DFT results

1. clean (1̄11) surface of monoclinic ZrO₂, ordered monolayer of the amine C8H19N (R-NH2 → RNH2*, R = octyl): BEEF-vdW on rev-vdW-DF2 geometries (remark: this kind of calculation missed its lab check) coverage Γ with the lowest energy per adsorbed molecule (2.25 or 4.51) 2.25 molecules/nm²
2. clean gold (111) surface, ordered monolayer of the phosphonic acid C12H27O3P (R-PO(OH)2 → RPO3* + H2, R = dodecyl): r2SCAN+rVV10 on rev-vdW-DF2 geometries (remark: this kind of calculation missed its lab check; without the herringbone reconstruction) surface coverage that minimizes the energy per molecule (out of 3.43, 3.92 and 4.58) 3.92 molecules/nm²